First-principles data

Formula	Symmetry	Theory	Remark	Maximum local magnetic moment [Bohr magnetons]	net magnetization [T]	Modulus of the electron spin polarization P(E_F) [%]
Pt48B25N20	P-4, #81	r²SCAN	the magnetic order is undecided	0.30	0.10	11